Simulation summary

Task: estimate the r2SCAN result for a Ga atom (neighbours O at 1.82, 1.86 and 2.01 Å; H at 1.52 Å; nearest metal Ga at 2.97 Å; 1.52 Å from the defect) at interstitial H (charge -1; as H on metal; nearest metals Ga at 1.5 Å, Ga at 2.2 Å, Ga at 2.6 Å, Ga at 3.2 Å and Ga at 3.3 Å) in amorphous In-Ga oxide (In:Ga = 1:5) (remark: not checked against measurements; a learned potential made the glass; usually not the lowest form at this charge; without the cell's charged background, about 0.2 eV higher per unit of positive charge; with the core hole its sign may differ).
Answer: initial-state Ga 1s binding-energy shift (relative to its element's mean in the defect-free film) -0.42 eV and initial-state Ga 1s binding-energy shift (relative to the same atom without the defect) -0.71 eV

Q: What does r2SCAN give for a Ga atom (bonded to 4 O; 3.81 Å from the defect) at an O vacancy with two H 2.7 and 4.2 Å away (charge +2; as one H on metal and a hydroxyl; the missing O was bonded to 3 Ga; the metals nearest to the vacant site are Ga at 2.0 Å, Ga at 2.1 Å, Ga at 2.4 Å, Ga at 2.8 Å and Ga at 3.4 Å) in amorphous Ga-Zn oxide (Ga:Zn = 5:1) (remark: not checked against measurements; a learned potential made the glass; without the cell's charged background, about 0.2 eV higher per unit of positive charge; with the core hole its sign may differ)?
A: The initial-state Ga 1s binding-energy shift (relative to its element's mean in the defect-free film) is -0.20 eV and the initial-state Ga 1s binding-energy shift (relative to the same atom without the defect) is -0.17 eV.

Q: What does r2SCAN give for a Ga atom (bonded to 4 O; 2.50 Å from the defect) at interstitial H (charge -1; as a hydroxyl; nearest metals Ga at 2.5 Å, Ga at 2.6 Å, In at 2.9 Å, In at 3.1 Å and Ga at 3.3 Å) in indium gallium oxide (amorphous, 1 In per 2 Ga) (remark: not checked against measurements; a learned potential made the glass; it may ionize in a larger cell; metals trap two of the electrons, and in HSE06 such forms are almost never as stable as charge +1; without the cell's charged background, about 0.2 eV higher per unit of positive charge; with the core hole its sign may differ)?
A: The initial-state Ga 1s binding-energy shift (relative to its element's mean in the defect-free film) is 0.23 eV and the initial-state Ga 1s binding-energy shift (relative to the same atom without the defect) is 0.27 eV.

Q: What does r2SCAN give for a Ga atom (bonded to 4 O; to 5 O without the defect; 2.56 Å from the defect) at interstitial H (charge -1; as a hydroxyl; nearest metals Ga at 2.4 Å, In at 2.5 Å, In at 2.6 Å, Ga at 2.6 Å and Ga at 2.8 Å) in amorphous In-Ga oxide (In:Ga = 1:1) (remark: not checked against measurements; a learned potential made the glass; it may ionize in a larger cell; metals trap two of the electrons, and in HSE06 such forms are almost never as stable as charge +1; includes a lasting rearrangement of the glass; without the cell's charged background, about 0.2 eV higher per unit of positive charge; with the core hole its sign may differ)?
A: The initial-state Ga 1s binding-energy shift (relative to its element's mean in the defect-free film) is -0.15 eV and the initial-state Ga 1s binding-energy shift (relative to the same atom without the defect) is 0.08 eV.

Task: estimate the r2SCAN result for a Ga atom (bonded to 5 O; 3.91 Å from the defect) at an O vacancy with one H 2.0 Å away (charge -1; as H on metal; the missing O was bonded to 1 In and 2 Ga; the metals nearest to the vacant site are In at 1.5 Å, Ga at 2.0 Å, Ga at 2.6 Å, Zn at 3.3 Å and Ga at 3.4 Å) in In-Ga-Zn oxide (amorphous, 2:3:1 metal atomic ratio) (remark: not checked against measurements; a learned potential made the glass; it may ionize in a larger cell; metals trap two of the electrons, and in HSE06 such forms are almost never as stable as charge +1; without the cell's charged background, about 0.2 eV higher per unit of positive charge; with the core hole its sign may differ).
Answer: initial-state Ga 1s binding-energy shift (relative to its element's mean in the defect-free film) -0.30 eV and initial-state Ga 1s binding-energy shift (relative to the same atom without the defect) 0.02 eV

Q: What does r2SCAN give for a Ga atom (bonded to 4 O; 2.64 Å from the defect) at interstitial H (charge +1; as a hydroxyl; nearest metals Ga at 2.4 Å, Ga at 2.4 Å, Ga at 2.6 Å, Ga at 2.9 Å and Ga at 2.9 Å) in gallium zinc oxide (amorphous, 2 Ga per 1 Zn) (remark: not checked against measurements; a learned potential made the glass; includes a lasting rearrangement of the glass; without the cell's charged background, about 0.2 eV higher per unit of positive charge; with the core hole its sign may differ)?
A: The initial-state Ga 1s binding-energy shift (relative to its element's mean in the defect-free film) is -0.01 eV and the initial-state Ga 1s binding-energy shift (relative to the same atom without the defect) is -0.17 eV.

Task: estimate the r2SCAN result for a Ga atom (bonded to 4 O; 2.98 Å from the defect) at interstitial H (charge -1; as H on metal; nearest metals In at 1.9 Å, In at 2.1 Å, Ga at 2.8 Å, In at 3.0 Å and Ga at 3.0 Å) in In-Ga-Zn oxide (amorphous, 1:4:1 metal atomic ratio) (remark: not checked against measurements; a learned potential made the glass; usually not the lowest form at this charge; without the cell's charged background, about 0.2 eV higher per unit of positive charge; with the core hole its sign may differ).
Answer: initial-state Ga 1s binding-energy shift (relative to its element's mean in the defect-free film) -0.27 eV and initial-state Ga 1s binding-energy shift (relative to the same atom without the defect) -0.07 eV